Calculations on a Ga atom (bonded to 4 O; 3.60 Å from the defect) at an O vacancy (charge 0; the missing O was bonded to 2 In, 1 Ga and 1 Zn; nearest metals In at 1.7 Å, Ga at 1.8 Å, In at 2.7 Å, Zn at 2.7 Å and Ga at 3.6 Å) in amorphous 3:1:2 indium-gallium-zinc oxide with r2SCAN (remark: such values missed their lab check; a learned potential made the glass) yield a quadrupole coupling C_Q of ⁷¹Ga of 21.2 MHz and a field-gradient asymmetry η of 0.06.

With HSE06 on r2SCAN geometries, we obtain for a Ga atom (bonded to 5 O at 1.87 to 2.04 Å) in amorphous In-Ga oxide (In:Ga = 2:1) (defect-free, quenched sample 6) (remark: such values missed their lab check; a learned potential made the glass) a quadrupole coupling C_Q of ⁷¹Ga of 9.7 MHz.

With r2SCAN, we obtain for a Ga atom (neighbours O at 1.86, 1.88, 1.90, 2.00 and 2.15 Å; nearest metal Ga at 2.96 Å; 2.19 Å from the defect) at an O vacancy (charge +2; the missing O was bonded to 3 In and 1 Ga; nearest metals In at 2.0 Å, In at 2.0 Å, Ga at 2.2 Å, In at 2.6 Å and Ga at 3.7 Å) in amorphous In-Ga mixed oxide with a molar In-to-Ga ratio of 3:1 (remark: such values missed their lab check; a learned potential made the glass; the sign means little, as η is near 1) a quadrupole coupling C_Q of ⁷¹Ga of 13.2 MHz and a field-gradient asymmetry η of 0.97.

With r2SCAN, we obtain for a Ga atom (bonded to 4 O; 3.49 Å from the defect) at an O vacancy (charge +2; the missing O was bonded to 3 In and 1 Ga; nearest metals In at 2.0 Å, In at 2.1 Å, Ga at 2.3 Å, In at 2.5 Å and Ga at 3.3 Å) in amorphous In-Ga mixed oxide with a molar In-to-Ga ratio of 1:1 (remark: such values missed their lab check; a learned potential made the glass) a quadrupole coupling C_Q of ⁷¹Ga of -17.6 MHz and a field-gradient asymmetry η of 0.11.

With r2SCAN, we obtain for a Ga atom (bonded to 4 O and 1 H; to 5 O without the defect; 2.11 Å from the defect) at an O vacancy holding one H (charge +1; as H on metal; the missing O was bonded to 2 Ga and 1 Zn; nearest metals Ga at 1.7 Å, Ga at 2.2 Å, Zn at 2.7 Å, Ga at 2.9 Å and Ga at 3.5 Å) in amorphous In-Ga-Zn oxide (In:Ga:Zn = 1:4:1) (remark: such values missed their lab check; a learned potential made the glass) a quadrupole coupling C_Q of ⁷¹Ga of -34.5 MHz and a field-gradient asymmetry η of 0.75.

Calculations on a Ga atom (bonded to 4 O; 2.91 Å from the defect) at an O vacancy (charge +2; the missing O was bonded to 3 Ga; nearest metals Ga at 1.8 Å, Ga at 2.4 Å, Ga at 2.6 Å, Ga at 2.9 Å and Ga at 3.3 Å) in amorphous Ga-Zn oxide (Ga:Zn = 5:1) with LAK on r2SCAN geometries (remark: such values missed their lab check; a learned potential made the glass; includes a lasting rearrangement of the glass) yield a quadrupole coupling C_Q of ⁷¹Ga of 25.6 MHz.

Calculations on a Ga atom (bonded to 4 O at 1.86 to 1.88 Å) in amorphous In-Ga mixed oxide with a molar In-to-Ga ratio of 1:5 (defect-free, quenched sample 8) with r2SCAN (remark: such values missed their lab check; a learned potential made the glass) yield a quadrupole coupling C_Q of ⁷¹Ga of 17.1 MHz and a field-gradient asymmetry η of 0.86.

Calculations on a Ga atom (bonded to 4 O; 2.84 Å from the defect) at interstitial H (charge +1; as a hydroxyl; nearest metals Ga at 2.3 Å, Ga at 2.7 Å, In at 2.7 Å, Ga at 2.8 Å and Ga at 2.9 Å) in amorphous In-Ga mixed oxide with a molar In-to-Ga ratio of 1:2 with HSE06 on r2SCAN geometries (remark: such values missed their lab check; a learned potential made the glass; includes a lasting rearrangement of the glass) yield a quadrupole coupling C_Q of ⁷¹Ga of 23.7 MHz.

With LAK on r2SCAN geometries, we obtain for a Ga atom (bonded to 4 O; to 5 O without the defect; 3.02 Å from the defect) at an O vacancy (charge +2; the missing O was bonded to 2 Ga and 1 Zn; nearest metals Zn at 2.2 Å, In at 2.5 Å, Ga at 2.7 Å, Ga at 3.0 Å and Zn at 3.2 Å) in amorphous 2:3:1 indium-gallium-zinc oxide (remark: such values missed their lab check; a learned potential made the glass) a quadrupole coupling C_Q of ⁷¹Ga of 17.8 MHz.

With HSE06 on r2SCAN geometries, we obtain for a Ga atom (bonded to 4 O at 1.81 to 1.88 Å) (the higher in coupling of 2 such) in amorphous Ga-Zn mixed oxide with a molar Ga-to-Zn ratio of 1:1 (defect-free, quenched sample 5) (remark: such values missed their lab check; a learned potential made the glass) a quadrupole coupling C_Q of ⁷¹Ga of 15.6 MHz.

Calculations on a Ga atom (bonded to 4 O; 4.00 Å from the defect) at an O vacancy with one H 2.5 Å away (charge -1; as H on metal; the missing O was bonded to 1 Ga and 2 Zn; the metals nearest to the vacant site are Zn at 1.3 Å, Ga at 1.7 Å, Ga at 2.8 Å, Zn at 2.9 Å and Zn at 3.4 Å) in amorphous In-Ga-Zn oxide (In:Ga:Zn = 1:3:6) with HSE06 on r2SCAN geometries (remark: such values missed their lab check; a learned potential made the glass; metals trap two of the electrons, and in HSE06 such forms are almost never as stable as charge +1) yield a quadrupole coupling C_Q of ⁷¹Ga of 10.6 MHz.

Calculations on a Ga atom (bonded to 5 O at 1.83 to 2.21 Å) in amorphous 1:3:2 indium-gallium-zinc oxide (defect-free, quenched sample 6) with HSE06 on r2SCAN geometries (remark: such values missed their lab check; a learned potential made the glass) yield a quadrupole coupling C_Q of ⁷¹Ga of 11.9 MHz.